Si: the Si(001) surface with 2 F and 1 Si added, structure d3412a was studied in PBEsol, where its energy from the start equals 1.09 eV.